First-principles data

| Formula | Space group | Case | Functional | Result |
|---|---|---|---|---|
| TiMoN2 | P63/mmc | (20-21) surface | DFT-r2SCAN | γ$_{surf}$ 1.77 J/m^2 |
| (011) triclinic Nb$_{12}$Sn$_7$O$_{44}$ surface | P-1, triclinic | - | DFT-r2SCAN | γ$_{surf}$ 1.21 J/m^2 |
| triclinic BiSb$_2$AsO$_6$ | P-1, triclinic | - | DFT-r2SCAN | volume per atom 18.0 A^3/atom |
| MgZnP4 | P21/c | - | DFT-r2SCAN | bulk modulus B 65 GPa |